| Formula | Space group | Case | Method | Minimum optical phonon frequency ω_min at the Γ point (imaginary modes negative) [1/cm] |
|---|---|---|---|---|
| SrCd4 | I4/mmm, No. 139 | on the lattice of SrIn4 | r²SCAN | 26.84 |